First-principles data

We ran r2SCAN+rVV10 on a (21$\bar{3}$4) slab of thallium antimony ditelluride (space group #166) and found that its surface energy γ is 0.36 J m-2.

When the (101) surface of Cd2Ge2As3P (space group C2) is calculated with r2SCAN+rVV10, the surface energy γ is 0.75 J m-2.

We ran r2SCAN meta-GGA on a (331) slab of Zr$_4$Ir$_2$N (space group #227) and found that its surface energy γ is 2.16 J m-2.

We ran r2SCAN meta-GGA on a (001) slab of SrCu$_9$Si$_4$ (space group #140) and found that its surface energy γ is 1.36 J m-2.

When an A-site-ordered perovskite Fe4Cu3HoO12(100) slab (space group Im-3, no. 204) is calculated with r2SCAN meta-GGA, the surface energy γ is 1.39 J m-2.

When the (001) surface of PdSnSe2 (space group C2/m) is calculated with r2SCAN+rVV10, the surface energy γ is 0.33 J m-2.

When the (010) surface of Zr3O3N2 (space group Cmcm) is calculated with r2SCAN+rVV10, the surface energy γ is 1.35 J m-2.

When a (331) slab of LiIn (space group #227) is calculated with DFT (PBEsol), the surface energy γ is 0.58 J m-2.

We ran r2SCAN+rVV10 on a (130) slab of LiZnI$_3$ (space group #36) and found that its surface energy γ is 0.24 J m-2.

We ran r2SCAN+rVV10 on a (131) slab of Ca$_3$Au$_2$Bi$_2$ (space group #65) and found that its surface energy γ is 0.75 J m-2.

We ran r2SCAN meta-GGA on a (110) slab of In$_3$PTe$_3$ (space group #31) and found that its surface energy γ is 0.36 J m-2.

When a (11$\bar{1}$) slab of La$_{12}$Y$_{11}$ScO$_{24}$(O$_2$)$_{12}$ (space group #8) is calculated with r2SCAN meta-GGA, the surface energy γ is 0.94 J m-2.

We ran r2SCAN meta-GGA on a (001) slab of Ti$_3$BiTe (space group #129) and found that its surface energy γ is 0.07 J m-2.

When the (111) surface of Mg8Pt4B (space group Fd-3m) is calculated with r2SCAN meta-GGA, the surface energy γ is 1.10 J m-2.

We ran r2SCAN meta-GGA on a (001) slab of MnP-type palladium monogermanide and found that its surface energy γ is 1.15 J m-2.

We ran r2SCAN+rVV10 on a (111) slab of copper(II) hexafluorotitanate (space group #2) and found that its surface energy γ is 0.37 J m-2.

We ran r2SCAN meta-GGA on a (0001) slab of HfMnGe (space group #189) and found that its surface energy γ is 2.12 J m-2.

When a (321) slab of HgCd$_7$Al$_8$Sb$_8$Te$_8$ (space group #1) is calculated with r2SCAN meta-GGA, the surface energy γ is 0.41 J m-2.

When the (01-12) surface of Co4Ga3Ge (space group R3) is calculated with r2SCAN meta-GGA, the surface energy γ is 1.71 J m-2.

When the (211) surface of HfNi4Au (space group F-43m) (no spin) is calculated with r2SCAN meta-GGA, the surface energy γ is 2.43 J m-2.

We ran r2SCAN meta-GGA on a (001) slab of silver(I) tellurate (space group #15) and found that its surface energy γ is 0.63 J m-2.

When a (110) slab of Cu$_3$AsSe$_4$ (space group #121) is calculated with r2SCAN meta-GGA, the surface energy γ is 0.31 J m-2.

We ran r2SCAN meta-GGA on a (11$\bar{2}$2) slab of C14 YMg$_2$ and found that its surface energy γ is 0.98 J m-2.

We ran r2SCAN meta-GGA on the (001) surface of Ca2CoRu3B4 (space group P-4m2) (no spin) and found that its surface energy γ is 1.16 J m-2.